First-principles data

Within PBEsol, MgGeTe₃ in Pm, monoclinic is found to have an average bond length from Mg to its 5 closest atoms of 2.896 angstrom.